Computed values

crystal & case & theory & remark & relative energy with respect to AbA BaB stacking [meV per unit cell] & interlayer separation measured between the facing planes of atoms [Å] & electrostatic potential difference (vacuum above minus vacuum below) [mV] \\
\hline
bilayer of H-MoSTe (S-Mo-Te from the bottom) on WSe2 in AbA AcA stacking & atomic planes listed from the bottom, A/B/C for anions, layers strained to share one in-plane unit cell & r2SCAN+rVV10 & not checked against measurements & 74.61 & 3.733 & 1450.2 \\
bilayer of WSSe (S-W-Se from the bottom) on MoSSe (Se-Mo-S from the bottom) with its upper layer shifted 7/12 of the cell's long diagonal from AbA AcA stacking & sites lettered from the bottom, anions in capitals, strained to a common lattice, AbA BaB is at 1/3 & r2SCAN+rVV10 & not checked against measurements & 16.74 & 3.174 & 9.2 \\